{"compound": "Cu2CdGeTe4", "space_group": "I-42m", "method": "r²SCAN", "Hill-averaged shear modulus GH [GPa]": 22.58, "Young's modulus (Voigt–Reuss–Hill average) [GPa]": 59.11, "elastic modulus C11 [GPa]": 71.26, "elastic modulus C12 [GPa]": 42.12, "elastic modulus C13 [GPa]": 42.19}
{"compound": "ordered Cs0.5Rb0.5F", "space_group": "P4/mmm, #123", "method": "PET-MAD-S 1.6+D3(BJ) (machine-learned potential)", "remark": "without LO-TO splitting", "highest optical phonon frequency at Γ [cm^-1]": 248}
{"compound": "Co3MnNi", "space_group": "Cm, #8", "method": "LDA", "remark": "doubtful", "magnetic moment [μB/atom]": 0.42}
{"compound": "SrAgTeCl", "space_group": "P4/nmm", "method": "PET-OMAD-S (machine-learned potential)", "lowest zone-center optical phonon frequency (negative if imaginary) [cm^-1]": 26.74}
{"compound": "IrPt10Rh", "space_group": "C2/m, #12", "system": "+3% (001) biaxial strain", "method": "PET-MAD-S 1.6 (machine-learned potential)", "remark": "without LO-TO splitting", "highest optical phonon frequency at Γ [cm^-1]": 187}
{"compound": "AlN3Y2", "space_group": "P-3m1, #164", "system": "constrained to the Sc2AlN3 lattice", "method": "PET-MAD-S 1.6 (machine-learned potential)", "Hill-averaged shear modulus GH [GPa]": 190.3, "Young's modulus (Voigt–Reuss–Hill average) [GPa]": 484.9, "elastic modulus C11 [GPa]": 579.7, "elastic modulus C12 [GPa]": 241.0, "elastic modulus C13 [GPa]": 253.8, "elastic modulus C33 [GPa]": 565.2}
{"compound": "GeIr3", "space_group": "I4/mcm, #140", "method": "r²SCAN", "phonon-limited in-plane resistivity ρab at room temperature [micro-ohm cm]": 97.03, "phonon-induced electrical resistivity in the c direction at room temperature [micro-ohm cm]": 72.47, "electron-phonon mass enhancement parameter λ": 0.561, "electronic mean free path at room temperature [nm]": 3.067}
{"compound": "Pb4SnS4Se", "space_group": "R-3m", "system": "+1% biaxial strain in the (0001) plane", "method": "r²SCAN", "lowest zone-center optical phonon frequency (negative if imaginary) [cm^-1]": -57.96}